Computed values

When a Ga atom (with a share of the trapped electrons; neighbours O at 1.89, 1.90 and 1.91 Å; nearest metal Zn at 2.49 Å; 3.44 Å from the defect) at interstitial H (charge -1; as a hydroxyl; nearest metals In at 2.5 Å, Zn at 2.6 Å, In at 2.8 Å, Zn at 2.8 Å and Zn at 2.8 Å) in amorphous InGaZnO4 of low density (4.75 g/cm³) is calculated with LAK on r²SCAN geometries (remark: such values missed their lab check; a learned potential made the glass; metals trap two of the electrons, and in HSE06 such forms are almost never as stable as charge +1; includes a lasting rearrangement of the glass), the ⁷¹Ga quadrupolar coupling constant C_Q is 25.0 MHz and the quadrupole asymmetry parameter η is 0.44.